a-InGaZnO₄ cooled at a rate of 3 × 10¹² K/s, O atom (bonded to 1 In, 1 Ga and 1 Zn; 2.88 Å from the defect) at an O vacancy (charge +2; the missing O was bonded to 2 Ga and 1 Zn; nearest metals Ga at 1.9 Å, Zn at 1.9 Å, Ga at 2.0 Å, Zn at 3.2 Å and Zn at 3.3 Å) by r2SCAN (remark: not checked against measurements; a learned potential made the glass; without the cell's charged background, about 0.2 eV higher per unit of positive charge; with the core hole its sign may differ) → O 1s XPS binding energy shift (initial-state approximation) referenced to the mean of all O sites in the defect-free film -0.72 eV, change in the atom's initial-state O 1s binding energy on introducing the defect -0.11 eV
gaseous GaBr3(OH2) by PBE0-D3(BJ) → magnitude of the dipole moment 4.06 D, orbital energy of the HOMO -8.21 eV, computed E_gap (HOMO-LUMO) 6.54 eV, vibrational zero-point energy 73.5 kJ mol⁻¹, molar entropy under standard conditions of pressure, 298 K 418 J/(mol K), harmonic wavenumber of the strongest infrared band 546 1/cm
CH₃CH(CH₃)NCH₂ adsorbed on NiSi(111) exposing both Ni and Si atoms by rev-vdW-DF2 → shortest C–Si bond length between adsorbate and surface 1.95 Å, shortest N–Si bond length between adsorbate and surface 1.94 Å, C–N bond distance in the adsorbate 1.51 Å, length of the C–C bond in the adsorbed state 1.52 Å
amorphous HfO₂ with 6.7 OH/nm², reaction [C5H7O2]* + MoCl5 → Cl* + [C5H7O2]MoCl4* at a full inhibitor layer of acetylacetone (enol) (bound by Hacac + OH* → C5H7O2* + H2O; 3.3 per nm²), less one molecule per cell,, 1.19 nm² cell by HSE06-D3(BJ)//r²SCAN+rVV10 (remark: not checked against measurements; its electronic state is in doubt; one patch of a glass that a learned potential made) → transition-state level, with the zero of energy at the separated reactants 0.14 eV, surface reaction barrier starting from the adsorbed state 0.89 eV, reaction energy before product desorption, relative to the separated reactants -0.33 eV